First-principles data

r2SCAN gives Mo₆Se₈Tl in R3̄, rhombohedral a lattice parameter along the a axis of 9.717 Å, a c-axis length of 12.25 Å, a density ρ of 7.019 g/cc and an average nearest-neighbor distance of 2.578 Å.

PBE predicts that In₃PSb₂ in I4̄m2, tetragonal has a lowest optical phonon frequency at Γ (imaginary shown as negative) of 35.70 cm-1.